Simulation summary

When an F atom (bonded to Ti of the surface) of reacted F2 (split into 2 × F (on Ti)) on chlorinated rutile TiO2(110), with 2.6 terminal Cl and 2.6 bridging Cl per nm² (adsorbed at an areal density of 0.87/nm²) is calculated with r²SCAN+rVV10 (remark: other products may be lower), the bond length F-Ti (to the surface) is 1.76 Å and the height above the adsorbate-free surface's top heavy atom is -0.5 Å.

When the reaction TiF₄(g) + 4 SiH₂Cl₂(g) → TiSi₂(s) + 2 SiF₂(g) + 8 HCl(g), per TiF₄ consumed is calculated with CCSD(T) with measured sublimation enthalpies and rev-vdW-DF2's formation energy of the solid, the reaction enthalpy at 298 K is 6.92 eV.

When a surface N atom (bonded to 3 H and Si; donating an H bond to F, donating an H bond to N; 0.5 Å below the adsorbate-free surface's top heavy atom) beside intact adsorbed WF6 on amorphous Si2N2O with 1.7 NH2, 3.4 OH and 3.4 NH per nm² (coverage 0.85 per nm²) is calculated with HSE06 ΔSCF on r²SCAN+rVV10 geometries (remark: its lab check passed, but had no case like this; one small patch, and a learned potential made the glass; the surface is metastable, as it has a lower form; a bond of the surface opens), the core-level N 1s binding energy (from the vacuum level of the adsorbate-free surface, calibrated to one measured line) is 406.16 eV and the core-level N 1s binding-energy shift (relative to the substrate's own line) is 3.90 eV.

When an In atom (bonded to 5 O; 3.07 Å from the defect) at interstitial H (charge -1; as a hydroxyl; nearest metals Ga at 2.3 Å, Zn at 2.4 Å, In at 3.0 Å, Ga at 3.1 Å and In at 3.1 Å) in amorphous oxide with a metal composition of In:Ga:Zn = 1:1:2 is calculated with HSE06 on r²SCAN geometries (remark: such values missed their lab check, which had only other elements; a learned potential made the glass; it may ionize in a larger cell; metals trap two of the electrons, and in HSE06 such forms are almost never as stable as charge +1), the quadrupole coupling C_Q of ¹¹⁵In is -233 MHz.

When a Zn atom (bonded to 4 O; 2.37 Å from the defect) at interstitial H (charge +1; as a hydroxyl; nearest metals Zn at 2.4 Å, Zn at 2.4 Å, Zn at 2.6 Å, Zn at 2.6 Å and In at 2.7 Å) in In-Zn-O in the amorphous phase (In:Zn at. ratio 1:5) is calculated with DFT (r2SCAN) (remark: not checked against measurements; a learned potential made the glass; without the cell's charged background, about 0.2 eV higher per unit of positive charge; with the core hole its sign may differ), the initial-state Zn 1s binding-energy shift (relative to its element's mean in the defect-free film) is -0.10 eV and the initial-state Zn 1s binding-energy shift (relative to the same atom without the defect) is 0.15 eV.

When the second transition state in the aqueous oxidation of the Si-Sn bond of SiF3-SnH3 (a cluster model of SiGeSn) by H2O2 (3 further explicit waters, etchant at 1 mol/L, multistep oxidation; at this point: Si-O forms) is calculated with B3LYP-D4/C-PCM, the Si-Sn distance (bond to the leaving group) is 2.612 Å, the magnitude of the imaginary frequency is 35 cm-1, the Si-O distance (forming bond) is 2.704 Å and the angle between the forming bond and the bond to the leaving group is 81 degrees.

When the band of the rock of CH3 bonded to C (mixed with the C-C stretch of CH3 bonded to C; the higher in wavenumber of 2 such; 2 modes per cell) at the reacting site after the step N-H* + Hf(NEtMe)4 → N-Hf(NEtMe)3* + HNEtMe on NH₂/H-terminated Si(100)-(2×1) (one of each per dimer, all NH₂ on the same side of the dimer row) (computational cell 1.2 nm² in area) is calculated with r²SCAN+rVV10 (remark: not checked against measurements; the product may have lower forms), the infrared intensity (per cell, field normal to the surface) is 1.9 km/mol.

When the C_Si–Ti_Si center in beta-Si₃N₄ (M_tot = 1 μ_B at q = -1, M_tot = 0 μ_B at q = -2, metastable state at q = -1) is calculated with hybrid DFT (HSE06) (remark: the spin is unsure), the transition level above valence band (-1/-2) is 3.34 eV and the transition level below conduction band (-1/-2) is 2.43 eV.

When SiO₂ (space group P4₂/mnm) (rutile-type, [110] uniaxial tension, all other stress components relaxed) is calculated with RPBE (remark: past the first instability in r2SCAN), the true tensile stress (at 5% tensile strain) is 17.0 GPa, the true tensile stress (at 7.5% tensile strain) is 21.3 GPa, the true tensile stress (at 10% tensile strain) is 23.7 GPa, the true tensile stress (at 11.2% tensile strain) is 24.5 GPa, the true tensile stress (at 12.5% tensile strain) is 24.8 GPa and the true tensile stress (at 15% tensile strain) is 24.5 GPa.

When the reaction AlCl3(NMe3)* + 3 H* (on O) → Al vacancy holding 3 H + AlCl3(NMe3)(g) at a top Al atom (originally bonded to 3 O) on adsorbate-free α-Al₂O₃(0001) (periodic surface cell, 1.37 nm² in area) is calculated with r²SCAN+rVV10 (remark: not checked against measurements; a state may be metastable), the desorption energy of the etch product is 2.35 eV.

We ran ωB97M-V//ωB97X-D3(BJ) on gaseous CoCp(NMe3)⁺ (cation of: (cyclopentadienyl)(trimethylamine)cobalt) and found that its ground-state spin multiplicity is 4.

We ran DFT (r2SCAN) on polar orthorhombic (Pca21) HfO₂ with Tm on 12.5% of the cation sites and compensating vacancies on 3.12% of the O sites (zero pressure, single Hf₂₈Tm₄O₆₂ SQS realization, uniform (no nucleation or domain walls) switching via Pbcm with through-plane O displacement past the cations) (remark: not checked against measurements) and found that its switching barrier is 191.3 meV per formula unit, its energy of the reversed state relative to the start, with the dopants left in place is 20.1 meV per formula unit and its spontaneous polarization (half the charge switched along c) is 70.4 μC/cm².